Calculated properties

At the DFT (r²SCAN) level, rhombohedral LiLa2FeO6 (lithium lanthanum iron oxide) (R-3, No. 148) (start: r²SCAN) shows a band gap of the r2SCAN starting point for G0W0 of 1.46 eV.
Experimentally, Ni5Si3 (phase not stated) has a Young's modulus of 176.58 GPa. At the r2SCAN level, hexagonal Ni5Si3 (nickel silicide) (P63/mcm, No. 193) shows a rigidity modulus of 65 GPa and an elastic modulus of 174 GPa.
At the r2SCAN level, the (013) orthorhombic Zr2SeS2 surface (Fddd, No. 70) shows a surface energy of 0.59 J/m2.
At the r²SCAN+rVV10 level, BiInO4 (Cmmm) shows a particle elongation (Gibbs–Wulff construction) of 1.29, a Wulff shape flatness of 1.2, a fractional area of the dominant set of symmetry-equivalent faces on the Wulff polyhedron of 51 %, a Wulff-averaged surface energy of 1.07 J/m2, a formation energy ΔE_f for a 5 nm crystallite of -1.246 eV/atom and a degree of sphericity of the equilibrium crystal habit of 0.88.